Simulation summary

We ran r2SCAN on r2SCAN+rVV10 geometries on a vacuum-separated HfO2 (101) slab containing 6 cation planes and constructed from the tetragonal structure (space group P42/nmc) (indexed on a 3.6 × 3.6 × 5.2 Å cell, 1×2 cell, bare, doped with 2 Y for Hf and 1 O vacancy per 89 Å² cell, dopants in the outermost cation layer) (remark: the same calculation in r2SCAN+rVV10 missed its lab check; the doped film is only metastable; the doped film is only metastable with the dopants in the middle) and found that its energy change on moving Y from the middle of the film to this layer (negative if favorable) is -0.846 eV per Y.
When wurtzite AlN with Ca on 8.33% of the cation sites and Zr on 8.33% of the cation sites ((0001) film at -2% biaxial strain, one quasi-random Al40Ca4Zr4N48 cell, single domain) is calculated with r2SCAN+rVV10 (remark: this method missed its lab check), the effective d33 of a film clamped by its substrate, along the film normal is 3.79 pm/V.
When the bond scission of adsorbed CH3C(CH2)OH that gives CH3C(CH)OH* and H* on nickel (111) is calculated with RPBE//rev-vdW-DF2, the E_a from the adsorbed reactant is 0.67 eV and the transition-state energy relative to the gas-phase reactant is 0.74 eV.
When an O atom (bonded to 3 Hf at 2.02 to 2.38 Å and 1 Ta at 2.20 Å; 2.1 Å into the monoclinic HfO2(001) from the electrode's outer plane) in a stack of monoclinic HfO2(001) sandwiched between TaC(001) electrodes is calculated with r2SCAN ΔSCF (remark: atoms' shifts narrowly missed their lab check; one small model of the interface; the shift's zero is unsure by a few tenths of an eV), the O 1s XPS chemical shift referenced to the average binding energy of sites 3 to 5.5 Å from the metal in monoclinic HfO2(001) is -0.17 eV.
When a complex of a Ga vacancy and 3 added H near the a-Al2O3/a-InGa3Zn2O8 interface (in the amorphous InGa3Zn2O8, 2.2 Å away from interface 1) is calculated with HSE06 hybrid DFT (remark: one site in one model; the defect moves or rebonds away from this site; not checked against measurements), the E_bind(3 H) referenced to free atoms, positive for binding, at E_F = E_C of a-InGa3Zn2O8 is 9.73 eV.
When [Al(OH)3(H2O)2] (solvent: water) (five-coordinate TBP, S = 0) is calculated with B3LYP-D4/C-PCM with no outer waters, the O–H bond length for the most positively charged H is 0.972 Å, the vibrational zero-point energy is 235.2 kJ/mol and the CN of Al is 5.
We ran HSE06 hybrid DFT on an O vacancy with added H and F near the interface of amorphous SiO2 on amorphous InGaZnO4 (5.6 Å into the amorphous SiO2 from interface 1) (remark: one site in one model) and found that its net spin magnetic moment in charge state +2 is 0.00 μB.
When AlBr/γ-TiAl(110) (Al-terminated) is calculated with optB88-vdW//rev-vdW-DF2 (remark: the same calculation in rev-vdW-DF2 missed its lab check), the adsorption energy (negative values indicate binding) is -2.29 eV and the reaction energy of formation from solid aluminum, gaseous HBr and gaseous H2 is -2.10 eV.
We ran r2SCAN + T-matrix and Boltzmann transport on an arsenic-on-gallium substitution in 3C-GaP (q = +2, n_def = 1 × 10²⁰ cm⁻³, no scattering by free carriers) (remark: this method missed its lab check on dopants that give free carriers; the defect's scattering is probably a little low) and found that its lattice thermal conductivity κ_L at 200 K is 124 W m⁻¹ K⁻¹, its lattice thermal conductivity κ_L at 400 K is 59.1 W m⁻¹ K⁻¹ and its lattice thermal conductivity κ_L at 600 K is 37.5 W m⁻¹ K⁻¹.
When polar orthorhombic (Pca21) ZrO2 with Ce on 6.25% of the cation sites ((111) film at -3% biaxial strain, one quasi-random Zr30Ce2O64 cell, uniform polarization reversal with oxygen crossing the cation planes, through Pbcm) is calculated with DFT (PBEsol) (remark: the same calculation in r2SCAN+rVV10 missed its lab check; real films switch at far lower fields), the ideal coercive field from the steepest point of the switching energy profile, forward is 13.7 MV/cm and the intrinsic coercive field from the maximum slope of the switching path, backward is 12.4 MV/cm.
When orthorhombic YRh3Si2 [Imma] (after r2SCAN structural relaxation, unit cell with c < a < b) is calculated with HSE06 hybrid DFT, the specific Sharvin conductance, (111) plane is 0.176 ×10¹⁵ S/m².
When dicarbonyl(methylcyclopentadienyl)(nitrosyl)molybdenum adsorbed on a full inhibitor layer of acetylacetone (enol) (bound by Hacac + NH2* → C5H7O2* + NH3; 3.4 per nm²), less one molecule per cell, on a-Si3N4 with 4.3 NH2/nm² and 4.3 NH/nm² (lateral cell area: 1.16 nm²) is calculated with transition-state theory on r2SCAN+rVV10 (remark: not checked against measurements; one patch of a glass that a learned potential made; the slab has a lower form; with estimated vibrations), the Arrhenius activation energy E_a,des for desorption of the intact molecule, T = 250 °C is 0.71 eV, the log10(A_des / s⁻¹) for molecular desorption at 250 °C is 17.9, the log10 of the rate coefficient for molecular desorption in s⁻¹ at 150 °C is 9.4, the log10 of the rate coefficient for molecular desorption in s⁻¹ at 250 °C is 11.1 and the log10 of the rate coefficient for molecular desorption in s⁻¹ at 350 °C is 12.1.
When the 90° Shockley partial dislocation in cubic SiC [F-43m] (Burgers vector 1/6⟨112⟩, line along ⟨110⟩, glide plane (111), core structure: glide set, with the single-period reconstruction, dipole array with cores 15 Å apart) is calculated with dielectric-dependent r2SCAN hybrid on r2SCAN geometries (remark: not checked against measurements), the total energy per unit length of dislocation line, E_core + E_el + E_SF, C/Si core average is 1.456 eV/Å.
We ran ωB97M-V//r2SCAN+rVV10 on the reaction Sn(OCH3)* + 3 F* → Sn vacancy + SnF3(OCH3)(g) at a top Sn atom (originally bonded to 6 F) on (001) SnF4 (lateral cell area of 1.65 nm²) (remark: not checked against measurements) and found that its desorption energy (E_des) of the etch product is 4.47 eV.
When Si nitride Si-N bond cleavage by NH2O⁻ (Si(NH2)2F-NHSiH3 cluster, aqueous phase) (plus 3 explicit H2O, etchant conc. 1 M, proceeding associatively on a path other than the lowest found) is calculated with PBE0-D3(BJ)/SMD//B3LYP-D4 (remark: this method missed its lab check; ωB97M-V's Si-N barriers are far below those from measured etch rates), the effective activation Gibbs energy at 25 °C (maximum rise above the lowest preceding minimum, reactants included) is 73.8 kJ/mol.
We ran HSE06-D3(BJ)//r2SCAN+rVV10 on the reaction butanal → C4H7O* + H* (by C-H scission) on amorphous WO3, OH coverage 4.1 nm⁻² (native WOx model) (lateral cell area: 1.46 nm²) (remark: not checked against measurements; one patch of a glass that a learned potential made) and found that its ΔE_rxn (separated reactants → adsorbed products) is -0.57 eV.